formula, space group, system, theory, remark, result
adsorbate-free Al(111) surface, -, "ordered monolayer of the phosphonic acid C11H25O3P (R-PO(OH)2 → RPO3H* + ½ H2, R = undecyl), 4.15 molecules per nm², 2 per cell", r²SCAN+rVV10 on rev-vdW-DF2 geometries, this kind of calculation missed its lab check; such changes were mostly too negative; a thicker slab binds a little more weakly, change in work function on coating -1.86 eV
reaction Ni(CH2CHCH2)(Cp)* → Ni(CH2CCH2)(Cp)* + H* on Ni-terminated δ-Ni2Si(100) (axes b < a < c) precovered with 4.8 I per nm², -, 1.05 nm² cell, harmonic transition-state theory on RPBE//rev-vdW-DF2, "the barrier may be too high, as the path starts above the reactants' lowest state; the layer rearranges into a higher form than its reference, and a lower one may exist; a lower path may have been missed; may be too fast, as any rise to the separated fragments isn't counted; the reactant is unbound in this method, so this means little", log10 of the forward rate constant in s⁻¹ (200 °C) 0.2; log10 of the forward rate constant in s⁻¹ (300 °C) 2.5; log10 of the forward rate constant in s⁻¹ (400 °C) 4.1
decomposition of adsorbed Si(CH3)3(OH) to adsorbed Si(CH3)2(OH) and adsorbed CH3 on the W(110) surface, -, -, rev-vdW-DF2, -, Si-C distance in the transition state (breaking bond) 1.96 Å; magnitude of the transition state's imaginary frequency (rigid slab) 104 cm-1; net Bader charge on the adsorbate in the transition state -0.31 e; zero-point correction to the forward barrier -0.04 eV
GaAl7N8, Cm, "interstitial Cr, an ordered alloy", r2SCAN, -, "distance from the Cr atom to its nearest neighbour, N (charge -2) 1.94 Å"
c-In2O3, -, "Sn_In-Vac_In pair, on the In site with 6 O neighbours at a mean 2.18 Å and the In site with 6 O neighbours at a mean 2.19 Å, net spin 1 μB at charge -1 and 0 μB at charge -2, in a metastable form at charge -2", HSE06, one charge is never the lowest (negative U); the host also self-traps holes; such values missed their lab check, emission width at 0 K (hole capture at charge -2) 0.37 eV
"*NH3 → *NH2 + *H on PF3*-precovered Ru(0001), 2.9 PF3* nm⁻²", -, 1.02 nm² cell, optB88-vdW//rev-vdW-DF2, not checked against measurements, reaction energy (each species adsorbed separately) 0.03 eV
unsupported 8-cation-layer Hf0.5Zr0.5O2 (011) slab cleaved from the monoclinic P21/c phase, -, "Hf and Zr in alternate planes, with 1 × (O added as a peroxide) on each face per 38 Å² cell", HSE06 on r²SCAN+rVV10 geometries, not checked against measurements, "surface energy (mean of both faces, relative to the crystal and free O2 at 0 K) 1.6 J/m2; energy relative to the bulk monoclinic (P21/c) phase and free O2 at 0 K 480.7 meV per cation; energy change from the bare film (per O added as a peroxide, taking up O2, negative if favorable) 0.222 eV; magnitude of the difference between its faces' vacuum levels 0.17 eV; change in ionisation energy from the bare film (from the bulk band edge, mean of both faces) 1.31 eV"
α-BeO, -, "silver interstitial migration, path: the lowest for long-range travel within one plane, charge 0", PBEsol, a rival form or path lies close; the supercell may bias an open shell's anisotropy; not checked against measurements, slope of the migration barrier with tensile biaxial strain in the (001) plane -111 meV/%; slope of the migration barrier with tensile strain under uniaxial stress along [100] (minimum over orientations) -96 meV/%; slope of the migration barrier with tensile strain under uniaxial stress along [100] (maximum over orientations) 17 meV/%
amorphous indium zinc oxide with an atomic In:Zn ratio of 1:1, -, "O atom (bonded to 2 In and 2 Zn; 3.73 Å from the defect) at interstitial H (charge -1; as a hydroxyl; nearest metals Zn at 2.3 Å, Zn at 2.5 Å, In at 2.8 Å, Zn at 3.3 Å and In at 3.3 Å)", HSE06 on r²SCAN geometries, "such values missed their lab check; a learned potential made the glass; it may ionize in a larger cell; metals trap two of the electrons, and in HSE06 such forms are almost never as stable as charge +1", quadrupole coupling C_Q of ¹⁷O -3.34 MHz
gaseous RuCpCl(CO), -, name: carbonylchloro(cyclopentadienyl)ruthenium, binary-encounter-Bethe (BEB) theory on G0W0 levels//ωB97X-D3(BJ), not checked against measurements, peak total electron-impact ionization cross section 24.5 Å²; electron energy at the peak of the ionization cross section 74 eV
beta-Ga2O3, C2/m, "Li on Ga's site next to Sn on Ga's site, charge +1, spin 1, on the Ga site with 4 O at a mean 1.84 Å and the Ga site with 6 O at a mean 2.00 Å, about Cs symmetry, nucleus: O with 2 Ga at 1.89 to 2.01 Å and 1 Li at 1.93 Å, with the most spin, mean of 2 alike", PBEsol on HSE06 geometries, -, isotropic ¹⁷O hyperfine coupling a -15.4 MHz; axial ¹⁷O hyperfine coupling b (A∥ = a + 2b) -47.2 MHz; quadrupole coupling eQVzz/h of ¹⁷O -7.76 MHz; net spin on the atom (in its Voronoi cell) 0.624 electrons
amorphous gallium zinc oxide with an atomic Ga:Zn ratio of 1:5, -, "O atom (bonded to 1 Ga and 3 Zn; to 3 Zn without the defect; 2.90 Å from the defect) at interstitial H (charge -1; as H on metal; nearest metals Zn at 1.7 Å, Zn at 1.8 Å, Zn at 2.9 Å, Zn at 3.0 Å and Ga at 3.1 Å)", HSE06 on r²SCAN geometries, such values missed their lab check; a learned potential made the glass; usually not the lowest form at this charge, quadrupole coupling C_Q of ¹⁷O -1.77 MHz